Simulation summary

Task: estimate the r²SCAN+rVV10 result for amorphous Ge31Se52Te17 (remark: a learned potential made the glass).
Answer: volumetric mass density 4.46 g/cm^3

Q: What does r²SCAN+rVV10 give for amorphous indium silicon tin oxide (In0.75Si0.19Sn0.06O1.625) (remark: a learned potential made the glass; this method failed its lab check; its conductivities tend to be low)?
A: The Allen-Feldman thermal conductivity at 300 K is 0.713 W m⁻¹ K⁻¹ and the thermal diffusivity α at 300 K is 0.295 mm²/s.